Calculated properties

1. hexagonal MnPtAl (P6₃/mmc, hexagonal): BEEF-vdW magnetization M 1.12 μB/atom
2. tetragonal U₂N₂Te(1 0 1) surface (I4/mmm, tetragonal), 11.0 Å film: r2SCAN meta-GGA magnetization M 0.80 μB/atom
3. NbNi8 (I4/mmm), (100) surface, 7.5 Å film: DFT (PBEsol) magnetization M 0.28 μB/atom
4. rhombohedral V₃CrSe₈ (R-3m, rhombohedral), nanosheet, 2 layers: r2SCAN+rVV10 magnetization M 0.45 μB/atom